Computed values

| formula | space group | theory | result |
|---|---|---|---|
| KBa2Tl intermetallic | Fm-3m | r2SCAN | magnetic moment 0.00 μB per atom |
| K2TlVSe4 | I-42m | HSE06 | theoretical E_gap 2.12 eV |